Simulation summary

Compound, Space group, Functional, Result
Sn3Sb, C222, r²SCAN+rVV10, interband part of Im ε(ω) at a photon energy of 3 eV 6.8; interband part of Im ε(ω) at a photon energy of 5 eV 4.7
Ga4AuIrY2, Amm2, DFT (r2SCAN), interband part of Im ε(ω) at a photon energy of 0.5 eV 40; interband part of Im ε(ω) at a photon energy of 0.75 eV 25; interband part of Im ε(ω) at a photon energy of 1 eV 21; interband part of Im ε(ω) at a photon energy of 1.25 eV 21; interband part of Im ε(ω) at a photon energy of 1.5 eV 27; interband part of Im ε(ω) at a photon energy of 2 eV 22